Calculated properties

PET-OMAD-S (machine-learned potential) run on C4HfNbTa2 [P2/m], +4.5% shear strain between [010] and [001] (remark: doubtful: a label or description may not fit the structure that was computed) finished: energy relative to the unstrained structure = 11.53 meV per atom, shearing stress = 7.456 GPa
PET-OMAD-S (machine-learned potential) run on 8H-zinc monosulfide [P63mc], -1% biaxial strain in the (0001) plane finished: energy relative to the unstrained structure = 1.882 meV per atom, mean biaxial stress (tension positive) = -1.597 GPa
PET-OMat-S (machine-learned potential) run on Ca2Y2CAs2 [P-6m2], +4.5% shear strain between [0001] and [1-100] finished: energy relative to the unstrained structure = 4.234 meV per atom, shearing stress = 1.149 GPa
Stillinger-Weber (force field) run on MoSSe, atomically thin sheet, -2% biaxial strain in its plane finished: energy relative to the unstrained structure = 10.34 meV per atom, mean in-plane 2D stress (positive = tensile) = -2.904 N/m